Computed values

We ran DD-r²SCANH on a neutral O vacancy (site 2 of 5) in BaUSi2O8 [Cmcm] (24-atom cell) (remark: doubtful: differences from other cells or methods may come from unequal k-meshes, smearings or other settings) and found that its largest single-site spin moment (m_max) is 1.317 Bohr magnetons.
When a neutral Vac(O) center (next to 1 Mo and 1 V) in TiV₂MoO₁₀ [P4] (calculated in a cell of 28 atoms) is calculated with DD-PBE0 (remark: doubtful: differences from other cells or methods may come from unequal k-meshes, smearings or other settings), the largest single-site spin moment (m_max) is 0.724 Bohr magnetons.
When the (100) surface of MgSnFeF6 [C2] (10.5 Å film) is calculated with HSE06, the largest single-site spin moment (m_max) is 3.556 Bohr magnetons.
When a Co(Sn) center in rock salt SnSe [Fm3̄m] (dopant: Co, 3.7%) is calculated with HSE12, the largest single-site spin moment (m_max) is 2.763 Bohr magnetons.
When a rhenium atom occupying a tin lattice site in rock-salt SnTe (1 in 16) is calculated with LDA, the largest single-site spin moment (m_max) is 0.542 Bohr magnetons.
When LiGaMn2O6 [R3] is calculated with r²SCAN+rVV10, the largest single-site spin moment (m_max) is 2.668 Bohr magnetons.
When NiAgCu2 [R3m] is calculated with PBEsol (remark: doubtful), the largest single-site spin moment (m_max) is 0.246 Bohr magnetons.
When Hf₃CrAl₂C₂ [P3m1] is calculated with HSE06, the largest single-site spin moment (m_max) is 2.465 Bohr magnetons.